First-principles data

r2SCAN predicts that P3 Pd4 Sr2 (space group I4̄m2, no. 119) has an ε_2^inter(3 eV) of 9.8 and an ε_2^inter(5 eV) of 4.8.
r2SCAN gives La2Pt2Cu (space group C2/m) an ε_2^inter(0.5 eV) of 74, an ε_2^inter(0.75 eV) of 45, an ε_2^inter(1 eV) of 31, an ε_2^inter(1.25 eV) of 25, an ε_2^inter(1.5 eV) of 21 and an ε_2^inter(2 eV) of 14.
r2SCAN predicts that As1 Cu1 Se1 (space group Pnma, no. 62) has an ε_2^inter(0.5 eV) of 7.0, an ε_2^inter(0.75 eV) of 9.4, an ε_2^inter(1 eV) of 12, an ε_2^inter(1.25 eV) of 9.8, an ε_2^inter(1.5 eV) of 8.3 and an ε_2^inter(2 eV) of 11.
r2SCAN gives Cu2 Sc1 Zr1 (space group P4/mmm, no. 123) an ε_2^inter(0.5 eV) of 81, an ε_2^inter(0.75 eV) of 60, an ε_2^inter(1 eV) of 31, an ε_2^inter(1.25 eV) of 17, an ε_2^inter(1.5 eV) of 15 and an ε_2^inter(2 eV) of 11.
r2SCAN predicts that As4 Pt4 Sr3 (space group Pmmm, no. 47) has an ε_2^inter(0.5 eV) of 41, an ε_2^inter(0.75 eV) of 32, an ε_2^inter(1 eV) of 18, an ε_2^inter(1.25 eV) of 16, an ε_2^inter(1.5 eV) of 17 and an ε_2^inter(2 eV) of 10.
r2SCAN gives Rh7Pt5 (space group C2/m) an ε_2^inter(0.5 eV) of 125, an ε_2^inter(0.75 eV) of 75, an ε_2^inter(1 eV) of 57, an ε_2^inter(1.25 eV) of 46, an ε_2^inter(1.5 eV) of 39 and an ε_2^inter(2 eV) of 26.
r2SCAN predicts that Cu1 Ir1 Ti1 Zn1 (space group I4̄m2, no. 119) has an ε_2^inter(0.5 eV) of 46, an ε_2^inter(0.75 eV) of 41, an ε_2^inter(1 eV) of 32, an ε_2^inter(1.25 eV) of 33, an ε_2^inter(1.5 eV) of 35 and an ε_2^inter(2 eV) of 27.
r2SCAN gives Mg2 Pt3 Si2 (space group R3m, no. 160) an ε_2^inter(0.5 eV) of 61, an ε_2^inter(0.75 eV) of 44, an ε_2^inter(1 eV) of 26, an ε_2^inter(1.25 eV) of 19, an ε_2^inter(1.5 eV) of 17 and an ε_2^inter(2 eV) of 14.
r2SCAN gives Ba3Rh7Zn2 (space group R-3m) an ε_2^inter(0.5 eV) of 69, an ε_2^inter(0.75 eV) of 55, an ε_2^inter(1 eV) of 47, an ε_2^inter(1.25 eV) of 35, an ε_2^inter(1.5 eV) of 31 and an ε_2^inter(2 eV) of 22.
r2SCAN gives B6 Nb1 Ta2 (space group P6/mmm, no. 191) an ε_2^inter(0.5 eV) of 57, an ε_2^inter(0.75 eV) of 30, an ε_2^inter(1 eV) of 23, an ε_2^inter(1.25 eV) of 18, an ε_2^inter(1.5 eV) of 17 and an ε_2^inter(2 eV) of 17.
r2SCAN predicts that NiSnGe (space group Pnma) has an ε_2^inter(0.5 eV) of 57, an ε_2^inter(0.75 eV) of 26, an ε_2^inter(1 eV) of 21, an ε_2^inter(1.25 eV) of 22, an ε_2^inter(1.5 eV) of 23 and an ε_2^inter(2 eV) of 38.
r2SCAN gives P2 Pd7 Zn1 (space group I4/mmm, no. 139) an ε_2^inter(3 eV) of 12 and an ε_2^inter(5 eV) of 5.9.